Computed values

bare, unpassivated NiSi(010) (space group No. 62, Pnma setting, b shortest), surface Ni atom (bonded to 6 Si, and to Ru of the adsorbate; 1.5 Å below the adsorbate-free surface's top heavy atom) beside reacted RuO4 (split into O3Ru (on Ni and Si) and O (on Si)), 0.89 nm⁻² coverage / RPBE ΔSCF on r2SCAN+rVV10 geometries (remark: its lab check passed, but had no case like this; the thin slab distorts; the surface is metastable, as it has a lower form; other products may be lower) / core-level Ni 2p3/2 binding-energy shift (relative to the substrate's own line) -0.25 eV